| formula | space group | method | electron effective mass m* [m_0] |
|---|---|---|---|
| monoclinic VMoO2 | Pc | r²SCAN+U | 0.15 |
| RbCeF5 | C2/c | DFT-r2SCAN | 42.00 |
| trigonal PdZrF6 | P-31c | DFT-r2SCAN | 45.00 |
| tetragonal ZnMnO2 | I-42d | r²SCAN+U | 0.28 |
| schuetteite (Hg3O2(SO4)) | P3121 | r²SCAN+rVV10 | 0.36 |
| AlCl4 | P-1 | r²SCAN+rVV10 | 30.00 |
| rhombohedral Ba4CaCl10 | R-3m | r²SCAN+rVV10 | 1.10 |
| Ba2Mn2Sb2O | P63/mmc | r²SCAN+rVV10 | 0.50 |
| hexagonal Ba3GaN3 | P63/m | DFT-r2SCAN | 0.28 |
| GaPuCl5 | C2/c | r²SCAN+rVV10 | 1.20 |
| monoclinic K2NaBAs2 | C2/m | r²SCAN+rVV10 | 1.00 |
| Hg5O4Cl2 | Ibam | DFT-r2SCAN | 0.28 |
| monoclinic Na2Fe3F8 | C2/m | r²SCAN+U | 0.57 |
| monoclinic Tl3SCl | C2/m | r²SCAN+rVV10 | 0.42 |
| cubic LiZrIrGe | F-43m | DFT-r2SCAN | 0.82 |
| monoclinic KMg6(P3O10)(P2O7)2 | P21/m | DFT-r2SCAN | 0.49 |